First-principles data

tetragonal NiCuAl2 (110) (P4/mmm), slab thickness = 4.1 Å; optB86b-vdW; electronic DOS in a window of about ±0.2 eV centered on the Fermi energy: 0.361 states/eV per atom
GeSi3 (P3m1), (11-20) surface, 7.7 Å film, hydrogen-capped; PBEsol; ionization energy: 4.82 eV
Hf2Ti3N5 (I4/mmm), S substituting for N (next to 1 Hf and 5 Ti), 1 in 25; r2SCAN; lattice constant a: 3.113 Å; c: 22.06 Å; avg. dopant–NN distance (6 neighbors): 2.406 Å; volumetric strain based on volume per atom: 2.149 %
orthorhombic Y2AlSi2 (100) (Immm), slab thickness = 6.1 Å; PET-MAD-S 1.6 (machine-learned potential); surface formation energy: 1.48 J m-2
SnSi3O8 (C2); PBEsol; mean Si–neighbor distance (4 nearest neighbors): 1.624 Å
rocksalt TiN (110), slab thickness = 7.4 Å; PET-OMat-S (machine-learned potential); surface formation energy: 2.67 J m-2
tetragonal CoNiSi4 (P4/mmm); LDA; electronic DOS in a window of about ±0.4 eV centered on the Fermi energy: 0.196 states/eV per atom
theta-Al2O3, neutral O-site vacancy (site 3 of 3), 30-atom cell, O-rich growth conditions; MACE-MPA-0 (machine-learned potential); defect formation energy: 7.89 eV
rhombohedral ordered AlP0.5As0.5 (R3m), neutral P-site vacancy (site 2 of 2), cell size N_atoms = 32; PBE+D3(BJ) (remark: doubtful); total magnetic moment per cell: 0.119 Bohr magnetons; highest spin moment of any atom: 0.032 Bohr magnetons
wurtzite GaAs (11-20), slab thickness = 8.0 Å; PBE+D4; ionization energy: 5.16 eV [experiment: GaAs (F-43m): ionisation energy = 5.47 eV (vacuum-cleaved surface)]
monoclinic Cd3HgCl5Br3 (Cm); GLLB-SC; electron effective mass: 0.57 m_e
cubic AlP; PBE+D3(BJ); calculated energy gap: 1.57 eV [experiment: band gap = 2.5 eV (sphalerite, 298 K)]
rhombohedral ordered Sn0.5Ge0.5 (R-3m); MACE-MPA-0 (machine-learned potential); volume per atom: 28.9 Å³/atom
trigonal Pt4S2Se3Te3 (P3m1), As substituting for Te (site 2 of 3), 1 out of 9; PBE+D3(BJ); substitution energy E_sub: -0.18 eV
CoNiGeSi (Pmm2); r2SCAN; lattice constant a: 2.964 Å; b lattice parameter: 3.360 Å; c: 4.763 Å; mass density: 7.642 g/cm³; ⟨dNN⟩: 2.347 Å; min. internuclear distance: 2.325 Å
monoclinic Li4Cd2SnGeS8 (Pm); PBE; volume per atom: 22.9 Å³/atom